Simulation summary

CuBe3AlO5 (R3m) was studied in DFT (r2SCAN), where its elastic shear modulus equals 122 GPa and its modulus of elasticity in tension equals 306 GPa. Within hybrid DFT (HSE06), BiAs3O6 (Pnma) is found to have a calculated smallest valence-to-conduction band separation at the same k-point of 4.37 eV. Within DFT (r2SCAN), PaV31C31H (C2/m) is found to have a calculated band gap E_g of 0.0 eV. Within DFT (r2SCAN), orthorhombic silicon(IV) sulfide (Ibam) is found to have a theoretical density of 1.92 g/cm3, a decomposition energy ΔE_d (compound minus competing phases) of -440 meV per atom and a cohesive energy per atom of 4.28 eV atom⁻¹. Experiment gives it a density of 2.04 g/cm³ (orthorhombic) and a cohesive energy of 4.21 eV per atom (heats of formation). Si3O6S (P1) was studied in DFT (r2SCAN), where its theoretical density equals 2.28 g/cm3, its decomposition energy ΔE_d (compound minus competing phases) equals 16 meV per atom and its cohesive energy per atom equals 6.10 eV atom⁻¹. The neutral Se vacancy in Ca3Cd2As2Se2 (Pnnm) (Se-rich) was studied in DFT (r2SCAN), where its formation energy E_f equals 3.4 eV. ZrTcN3 (Cmcm) was studied in DFT (r2SCAN), where its mean atomic volume equals 10 Å3/atom. NiCo3Ge6Te6 (R-3) was studied in DFT (r2SCAN), where its theoretical density equals 7.11 g/cm3, its decomposition energy ΔE_d (compound minus competing phases) equals 23 meV per atom, its cohesive energy per atom equals 3.61 eV atom⁻¹ and its total density of states (TDOS) at E_F equals 0.24 per eV per atom. Hg2Mo3I7Br (P-1) was studied in r2SCAN+rVV10, where its calculated band gap E_g equals 1.7 eV. Cs2MgSn (Cmcm) was studied in DFT (r2SCAN), where its calculated band gap E_g equals 0.0 eV. Within DFT (r2SCAN), Mg11V10O21 (C2/m) is found to have a mean atomic volume of 10 Å3/atom. Mn3InC (Pm-3m) was studied in DFT (r2SCAN), where its mean atomic volume equals 14 Å3/atom. MoTc2Si (Fm-3m) was studied in DFT (r2SCAN), where its mean atomic volume equals 14 Å3/atom. Within r2SCAN+rVV10, LaCuTe2 (P21/c) is found to have a K_0 of 52 GPa. Within DFT (r2SCAN), cerium orthoniobate (I41/amd) is found to have a formation energy of -3.3 eV atom⁻¹. Within r2SCAN+U, MgVSi2O6 (C2/c) is found to have a theoretical density of 3.65 g/cm3.